Task: estimate the DFT-LDA result for rhombohedral NiB$_4$(11-20) surface (R-3m) (film thickness 10.1 Å).
Answer: N(E) within ~0.2 eV of E$_F$ 0.231 states/eV per atom